First-principles data

1. tetragonal SrCa2Zn3 (P4/mmm): MACE-MPA-0 (machine-learned potential) atomic volume 26.7 Å³ per atom
2. tetragonal CoMg2In2 (P4/mmm): DFT-r2SCAN atomic volume 22.8 Å³ per atom
3. ScZr3Ru4 (R-3m): MACE-MPA-0 (machine-learned potential) atomic volume 17.3 Å³ per atom
4. Rh4Ni2In2BC (I4/mmm): DFT-HSE06 atomic volume 12.9 Å³ per atom